{"formula": "rhombohedral La2H4S", "sg": "R-3m, No. 166", "xc": "DFT (r2SCAN)", "distance to the next valence band [eV]": 1.00}
{"formula": "monoclinic SmDyBr3", "sg": "C2/m, No. 12", "xc": "r²SCAN+rVV10", "distance to the next valence band [eV]": 0.14}
{"formula": "rhombohedral Li4ErTm3Te8", "sg": "R-3m, No. 166", "xc": "r²SCAN+rVV10", "distance to the next valence band [eV]": 0.00}
{"formula": "NaBiCd2O4", "sg": "I-4m2", "xc": "DFT (r2SCAN)", "distance to the next valence band [eV]": 1.12}
{"formula": "tetragonal Sr2Zn3As2O2", "sg": "I4/mmm, No. 139", "xc": "DFT (r2SCAN)", "distance to the next valence band [eV]": 0.00}
{"formula": "monoclinic RbLiTiS3", "sg": "C2/c, No. 15", "xc": "DFT (r2SCAN)", "distance to the next valence band [eV]": 0.10}
{"formula": "TeAt3", "sg": "C2/m", "xc": "r²SCAN+rVV10", "distance to the next valence band [eV]": 0.36}
{"formula": "monoclinic C11H14O5", "sg": "P21, No. 4", "xc": "r²SCAN+rVV10", "distance to the next valence band [eV]": 0.05}